First-principles data

Task: estimate the PBEsol on r2SCAN geometries result for palladium diffusing by the vacancy mechanism in titanium disilicide in Cmcm (on the Si site, paired with a V_Si, axes a < c < b) (remark: not checked against measurements; activation energies built on it missed their lab check).
Answer: activation energy for migration within the (010) plane 1.14 eV, upper bound on the 3D migration barrier 2.46 eV and energy of the highest solute–vacancy exchange transition state above the lowest-energy solute–vacancy pair 1.14 eV

Q: What does PBEsol with a finer k-mesh on r2SCAN+rVV10 geometries give for a shorted capacitor of polar (Pca21) Hf0.5Zr0.5O2 (001) between Ti(0001) electrodes (8 cation planes thick, ordered alloy, hcp Ti strained to fit the film, abrupt single-domain model, polarization counted from cubic fluorite, polarized from bottom to top, with one O moved from the film's outermost layer into the electrode at the top interface, one per 79 Å², neutral cell) (remark: the same calculation in r2SCAN+rVV10 missed its lab check; the film became distorted at an interface)?
A: The ΔE for O transfer (film → electrode) is -0.76 eV.

Q: What does r2SCAN+rVV10 give for the reaction ScI* + F* + SiI4(g) → ScI2* + SiFI3(g) at a top Sc atom (originally bonded to 5 F) on fivefold site on the (100) surface of ScF₃ (cell area 1.62 nm²) (remark: not checked against measurements; a state may be metastable; includes a rearrangement of the surface)?
A: The reaction energy ΔE for taking up the ligand is -0.45 eV.

Q: What does optB86b-vdW give for a 6-layer stack of WSe2 in AbA CaC BcB CaC AbA BcB stacking (sites lettered from the bottom, anions in capitals) (remark: not checked against measurements; sensitive to the choice of valence shells)?
A: The interlayer distance between the facing atomic planes of layers 1 and 2 from the bottom is 3.194 Å, the interlayer distance between the facing atomic planes of layers 2 and 3 from the bottom is 3.194 Å, the interlayer distance between the facing atomic planes of layers 3 and 4 from the bottom is 3.195 Å, the interlayer distance between the facing atomic planes of layers 4 and 5 from the bottom is 3.193 Å and the interlayer distance between the facing atomic planes of layers 5 and 6 from the bottom is 3.195 Å.